Simulation summary

Ru(0001), with a quarter layer of O in hcp hollows (2×2), C atom (bonded to H, O and C, and to Ru of the surface) of intact adsorbed benzaldehyde, coverage 0.99 per nm² by r2SCAN ΔSCF on r2SCAN+rVV10 geometries (remark: its lab check passed, but had no case like this; a bond of the surface opens) -> C 1s BE (vs. E_F, one-point calibration to experiment) 285.17 eV
amorphous HfO2 with 6.7×10¹⁴ OH/cm², reaction O-H* + HfCl4 → O-HfCl3* + HCl at a full inhibitor layer of butylamine (bound by BuNH2 + OH* → C4H10N* + H2O; 4.2 per nm²), less one molecule per cell,, cell footprint 1.19 nm² by r2SCAN+rVV10 (remark: an unconfirmed saddle; one patch of a glass that a learned potential made) -> transition-state Bader charge of the reacting H atom 0.36 e, transition-state Bader charge of the reacting Hf atom 2.54 e, transition-state Bader charge of the reacting Cl atom -0.34 e
oxygen vacancy in 1:4:1 amorphous In-Ga-Zn oxide (In:Ga:Zn cation ratio), 174-atom supercell, sample 8, E_F at the CBM, referenced to ½O2 by HSE06 (remark: a learned potential made the glass; not checked against measurements) -> combined formation (lowest) and long-range migration energy, E_f + E_b, in the +2 charge state 4.20 eV
the reaction MoHCp(CO)3* + H* → MoCp(CO)3* + H2* on Mo(110) by RPBE//rev-vdW-DF2 (remark: this method puts whole depositions too far uphill) -> reaction energy with each species adsorbed separately -0.18 eV
alpha-stannous oxide (P4/nmm, No. 129), Ta_Sn center by HSE06 (remark: a further charge may be stable; a charge may not be stable; this method missed its lab check) -> maximum stable charge state 2 e
bimolecular gas-phase addition step SiH4 + RuO4 → RuO2(SiH3O)(OH) by ωB97X-D3(BJ) -> entropy of the singlet transition state relative to the separated reactants at 298 K and 1 bar -123.8 J/(mol K), zero-point energy of the singlet transition state relative to the separated reactants 1.4 kJ mol⁻¹
amorphous In-Ga-Zn oxide (In:Ga:Zn = 1:1:4), Zn atom (bonded to 4 O at 1.97 to 2.09 Å), defect-free, quenched sample 1 by r2SCAN with semicore states (remark: such values missed their lab check; a learned potential made the glass; the sign means little, as η is near 1) -> ⁶⁷Zn NQCC (C_Q) -11.6 MHz
third transition state in the aqueous cleavage of the Si-N bond of Si(NH2)2F-NHSiH3 (a cluster model of silicon nitride) by H2O2 (keeping its O-O bond), 3 further explicit waters, etchant at 1 mol/L, associative path; at this point: 2 H transfers by ωB97M-V/SMD//B3LYP-D4 -> Si-N Wiberg bond order (bond to the leaving group) 0.80, q_IAO(central Si) 1.81 e, leaving N atom charge (IAO) -1.17 e
amorphous Ta2O5 with 4.7×10¹⁴ OH/cm², reaction O-H* + Ru(EtCp)2 → O-Ru(EtCp)* + EtCpH (Ru(EtCp)2 = bis(ethylcyclopentadienyl)ruthenium) at a full inhibitor layer of butanethiol (bound by BuSH + OH* → C4H9S* + H2O; 3.1 per nm²), less one molecule per cell,, cell footprint 1.27 nm² by HSE06-D3(BJ)//r2SCAN+rVV10 (remark: not checked against measurements; one patch of a glass that a learned potential made; the slab has a lower form) -> reaction energy from the separated reactants to the adsorbed products -0.15 eV, E(separated products) − E(separated reactants) 0.98 eV
gaseous AlCl3(PMe3), name: trichloro(trimethylphosphine)aluminium by ωB97M-V//ωB97X-D3(BJ) (remark: not checked against measurements) -> IP_vert 10.04 eV, adiabatic ionization energy 9.11 eV
beta-triniobium octabromide by rev-vdW-DF2 (remark: not checked against measurements; open d shells are described poorly without a U) -> harmonic ΔG of formation from Nb(s) + Br2(g) at 200 °C and 1 bar Br2 -0.868 eV atom⁻¹, harmonic ΔG of formation from Nb(s) + Br2(g) at 300 °C and 1 bar Br2 -0.805 eV atom⁻¹, harmonic ΔG of formation from Nb(s) + Br2(g) at 400 °C and 1 bar Br2 -0.742 eV atom⁻¹
cyclo-C(CH2)CHCHCHCH_ads at the Ir(111) surface by RPBE//rev-vdW-DF2 (remark: the same calculation in rev-vdW-DF2 missed its lab check) -> adsorption energy E_ads (negative = bound) -1.94 eV, formation energy with CH4(g) and H2(g) as reference states 6.49 eV
cleavage of the Ag(N2)–Cl bond in gas-phase AgCl(N2) by PBE0-D3(BJ)//ωB97X-D3(BJ) (remark: not checked against measurements; a ligand is only loosely held, with no true bond) -> D_0 3.63 eV
germanium (Fd-3m, No. 227), relaxed [111] tensile loading at a fixed hydrostatic pressure of 4 GPa, with the pressurized crystal as the stress and strain reference by r2SCAN -> dilatation at 15% applied strain in tension 11.0 %, dilatation at 17.5% applied strain in tension 12.5 %, dilatation at 20% applied strain in tension 14.1 %, dilatation at 22.5% applied strain in tension 15.5 %, dilatation at 25% applied strain in tension 16.9 %
surface reaction Al(acac)Cl2(ads) → AlCl2(ads) + acac(ads) on IrAl(110) with Al/Ir termination, acac: acetylacetonate by harmonic transition-state theory on r2SCAN+rVV10//rev-vdW-DF2 (remark: the same calculation in rev-vdW-DF2 missed its lab check on barriers) -> decadic logarithm of the forward rate coefficient in s⁻¹ at 200 °C 3.7, decadic logarithm of the forward rate coefficient in s⁻¹ at 300 °C 5.7, decadic logarithm of the forward rate coefficient in s⁻¹ at 400 °C 7.1, log10 of the backward rate constant in site⁻¹ s⁻¹ at 300 °C and unit coverages 9.4, log10 of the reactive sticking probability at 300 °C 0.0
the gas-phase reaction AlH2(NEt2) → AlH + HNEt2 by PBE0-D3(BJ) (remark: not checked against measurements) -> ΔH_298K for the reaction 207.0 kJ mol⁻¹, entropy of reaction at 298 K and 1 bar 146 J/(mol K)